[DFT-PBEsol] Mg2Sc2Ag3 (space group R-3m), (10-11) surface, 8.1 Å film: near-Fermi-level density of states (DOS, window half-width ≈ 0.2 eV) = 0.795 states/eV per atom
[DFT-PBEsol] KTlLiRhF6 (space group #216): B0 = 53 GPa
[DFT-HSE06] Sr5Si4, (010) film, about 7 Å thick, with Ba for the outermost Sr: calculated Eg = 0.0 eV
[DD-RSH-CAM] W3Se2Te4 (space group P3m1), As substituting for Se (site 2 of 2), 1 in 8: calculated highest occupied to lowest unoccupied eigenvalue gap = 0.000 eV
[PBEsol+D3(BJ)] CaMgS2 (space group Cmcm), (001) surface, 16.4 Å film: ionization energy = 5.1 eV
[DFT-r2SCAN] SrNiCuSi (space group #187), (11-20) face, thickness t = 8.1 Å: calculated Eg = 0.0 eV
[DFT-HSE06] Mg2HgZn2Se5 (space group R3m): mean atomic volume = 26 Å3/atom
[DFT-r2SCAN] MgCoGe (space group #129), iridium atom occupying a cobalt lattice site (Ir_{Co}), 1 out of 8: near-Fermi-level density of states (DOS, window half-width ≈ 0.4 eV) = 0.500 states/eV per atom
[DFT-r2SCAN] Ti4CoIr3Ge4 (space group #6): near-Fermi-level density of states (DOS, window half-width ≈ 0.4 eV) = 0.665 states/eV per atom, formation energy referenced to the Pnma phases of TiIrGe and TiCoGe = 4.728 meV atom⁻¹
[DFT-r2SCAN] L10 TaIr, (110) face, thickness t = 6.0 Å: near-Fermi-level density of states (DOS, window half-width ≈ 0.2 eV) = 1.130 states/eV per atom
[DFT-HSE06] Ge8SSe6Te (space group #1): calculated widest DOS gap near the Fermi level EF = 0.559 eV, calculated highest occupied to lowest unoccupied eigenvalue gap = 0.559 eV
[PBEsol+DMFT] Ta3CrSe8 (space group #187) (remark: not the ground state): maximum long-time d-shell magnetic moment in the paramagnetic phase = 2.393 μB, largest instantaneous d-shell moment m_inst = 2.913 μB
[r2SCAN-L] CdZn5O6 (space group #6), yttrium atom occupying a zinc lattice site (Y_{Zn}) (site 4 of 5), 1 out of 10: calculated widest DOS gap near the Fermi level EF = 0.581 eV, calculated highest occupied to lowest unoccupied eigenvalue gap = 0.000 eV
[rev-vdW-DF2] NiC2N2Se2 (space group #12) (remark: doubtful: the gap is so narrow that the bands may be crossed or inverted): calculated Eg = 0.1 eV
[HSE12s] Ba2MgAs2 (space group #36), (100) face, thickness t = 9.1 Å: ionization energy = 3.5 eV
[DFT-PBEsol] fluorite-type PtSn2, beryllium atom occupying a platinum lattice site (Be_{Pt}), 1 out of 8: ΔE_sub = 2.2 eV
[DFT-r2SCAN] Ta3Mo5 (space group #123), vanadium atom occupying a molybdenum lattice site (next to 2 Mo and 6 Ta), 1 out of 20: a-axis length = 6.394 Å, c = 3.196 Å, mean dopant–neighbour distance over the 8 closest atoms = 2.765 Å, per-atom volume change ΔV/V0 = -0.409 %
[HISS] β-TiCu4, (100) face, thickness t = 4.5 Å: vacuum work function = 4.4 eV
[DFT-r2SCAN] Ni5Al2Ge (space group #12), gallium atom occupying a germanium lattice site (Ga_{Ge}), 1 out of 4: near-Fermi-level density of states (DOS, window half-width ≈ 0.4 eV) = 0.576 states/eV per atom
[DFT-HSE06] Mg3V2O8 (space group #64), hydrogen atom occupying an oxygen lattice site (H_{O}) (site 1 of 3), 1 out of 16: calculated highest occupied to lowest unoccupied eigenvalue gap = 2.579 eV, total magnetic moment per cell = 1 μB, largest atomic spin magnetic moment = 0.746 μB
[DFT-PBEsol] CdZnGe2O6 (space group #15) (remark: doubtful): directional harmonic mean hole mass ⟨1/mh*⟩⁻¹ = 2.373 m_0
[DFT-HSE06] SrSe2 (space group #15), neutral strontium self-interstitial (Sr_{i}), supercell of 24 atoms, under selenium-rich conditions (remark: doubtful: it includes the strain energy of another functional's geometry): energy of formation = 3.9 eV
[DFT-HSE06] TiV2Mn (space group #71) (remark: doubtful: it includes the strain energy of another functional's geometry): E_f = 0.2 eV atom⁻¹
[r2SCAN+SOC] TiRhPdCu (space group Pmmm), Ta substituting for Ti, 1 in 8 (remark: doubtful: it includes the strain energy of another functional's geometry): ΔE_sub = 1.0 eV